Crystal, Symmetry, System, Theory, Remark, Result
a-Si3N4 with an areal density of 4.3 per nm² for NH2 and 4.3 per nm² for NH, -, "reaction N-H* + MoCl5 → N-MoCl4* + HCl at a full inhibitor layer of 1,2,4-triazole (bound by triazole + NH2* → C2H2N3* + NH3; 3.4 per nm²), 1.16 nm² cell", r2SCAN+rVV10, one patch of a glass that a learned potential made; the slab has a lower form, Mo–N distance between the reacting atoms in the transition state 2.05 angstrom; N–H distance between the reacting atoms in the transition state 1.37 angstrom; Mo–Cl distance between the reacting atoms in the transition state 2.82 angstrom; H–Cl distance between the reacting atoms in the transition state 1.51 angstrom
K adatom on a free-standing 1H-MoSe2 monolayer with a V_Se2 column vacancy (top and bottom Se of the same column missing), -, where it lands, r2SCAN+rVV10, this method missed its lab check, normal distance to the central plane of the 2D layer 3.36 angstrom
molybdenum monocarbide, "P-6m2, no. 187", 1/3[2-1-10](01-10) slip, PBEsol on r2SCAN geometries, not checked against measurements, γ_usf with in-plane atomic positions held fixed and relaxation along the plane normal 4135 mJ/m²
complexation equilibrium [Zn(H2O)6]²⁺ + C6H5O⁻ ⇌ [Zn(C6H5O)(H2O)5]⁺ + H2O in water, -, "ligand, in any protonation state: phenolate", PBE0-D3(BJ)/SMD//B3LYP-D4 with no outer waters, the same calculation in ωB97M-V/SMD missed its lab check; the method's mean absolute error on like measurements is 8.8 log units, log stability constant (log₁₀ K) at 25 °C 8.0
gas-phase reaction Hf(CH3O)3Cp + Si(OH)2(OSiH3)2 → Hf(OSi(OH)(OSiH3)2)(CH3O)2Cp + CH3OH, -, second reactant: a molecular model of a geminal silanol; surface modeled: silica, transition-state theory with Eckart tunneling on r2SCAN-D4//ωB97X-D3(BJ), "not checked against measurements; overstated, as the saddle lies below the reactants", log10 of the high-pressure-limit rate constant (cm³ molecule⁻¹ s⁻¹) at 100 °C -12.6; log10 of the high-pressure-limit rate constant (cm³ molecule⁻¹ s⁻¹) at 200 °C -13.9; log10 of the high-pressure-limit rate constant (cm³ molecule⁻¹ s⁻¹) at 300 °C -14.7; log10 of the high-pressure-limit rate constant (cm³ molecule⁻¹ s⁻¹) at 400 °C -15.2
α-quartz germanium dioxide, -, "substitutional N on the O site, charge 0, spin 1/2, about C1 symmetry, nucleus: N with 2 Ge at 1.82 to 1.83 Å, part of the defect and with the most spin", r2SCAN on HSE06 geometries, in a test radical the isotropic part was over 25% off the all-electron value, isotropic ¹⁴N hfcc 54.2 MHz; ¹⁴N dipolar HFCC A_dip (A∥ = A_iso + 2A_dip) 41.7 MHz
CHCHC(CC)CHCHCC(a) → CCHC(CC)CHCHCC(a) + H(a) on the Ru(0001) facet, -, -, harmonic transition-state theory on rev-vdW-DF2, this method missed its lab check on barriers, "log10 of the forward rate constant in s⁻¹ at 200 °C 8.8; log10 of the forward rate constant in s⁻¹ at 300 °C 9.6; log10 of the forward rate constant in s⁻¹ at 400 °C 10.2; log10 of the reverse rate constant in s⁻¹ at 300 °C, per site at unit coverages 6.3"
5-layer stack of WS2 in AbA CaC AbA BaB AbA stacking, -, "sites lettered from the bottom, anions in capitals", rev-vdW-DF2 with spin-orbit coupling, not checked against measurements, valence-band maximum (VBM) at Γ vs. vacuum above the slab -5.373 eV; VBM weight on layer 1 from the bottom 4 %; VBM weight on layer 2 from the bottom 21 %; VBM weight on layer 3 from the bottom 38 %; VBM weight on layer 4 from the bottom 29 %; VBM weight on layer 5 from the bottom 7 %